| Compound | Space group | Method | Volume per atom [Å^3/atom] |
|---|---|---|---|
| Bi8ZrSi7O28 | Cm | r²SCANh | 14.1 |
| Sc4Pd2In5 | Pbam | r2SCAN | 21.2 |